Calculated properties

Calculations on ZrTi$_2$C$_3$ (P$\bar{3}$m1, trigonal) with PBEsol yield an intrinsic resistivity at 300 K of 14.9 μΩ-cm.
With rev-vdW-DF2, we obtain for LaIn$_3$ (Pm$\bar{3}$m, cubic) a calculated band gap of 0.00 eV. As measured, LaIn3 (Pm-3m) has a band gap of 0 eV (AuCu3 type, a metal, no gap).
Calculations on InBN$_2$ (P$\bar{4}$m2, tetragonal) with B3LYP yield a calculated band gap of 2.47 eV.
Calculations on GaAl$_2$P$_2$Sb (I$\bar{4}$m2, tetragonal) (in the GaAl$_2$P$_2$As lattice) with rSCAN yield a m$_e$* of 0.33 m₀.
Calculations on RuCuAl2 (P4/mmm) with PET-OMAD-S (machine-learned potential) yield an average volume per atom of 13.0 Å3/atom.
Calculations on Ni$_3$In$_2$S$_2$ shandite with r2SCAN yield an average volume per atom of 16.1 Å3/atom.
Calculations on CaZn$_2$Sb$_2$ (P$\bar{3}$m1, trigonal) ((0001) biaxial strain, ε = -0.5%) with LDA yield a mean density of states in a window of roughly ±0.2 eV centred on E$_F$ of 0.028 states/eV per atom, a strain energy per atom of 0.369 meV/atom and an average in-plane normal stress (+ tensile, − compressive) of -0.551 GPa.
With PET-OMAD-S (machine-learned potential), we obtain for NaGe2 (P-3m1) (remark: without LO-TO splitting) a highest Γ-point phonon frequency of 245 cm⁻¹.